Si, substitutional Au dopant adjacent to a substitutional C dopant, charge 0, spin 1/2, about Cs symmetry, nucleus: Si with 4 Si at 2.35 to 2.37 Å, 3.88 Å from the atom with the most spin, mean of 2 alike | DD-PBE0 on HSE06 geometries (remark: the isotropic part lacks core polarization) | A_iso(²⁹Si): -23.1 MHz | anisotropic part b of the silicon-29 hyperfine interaction (where A∥ = a + 2b): -4.67 MHz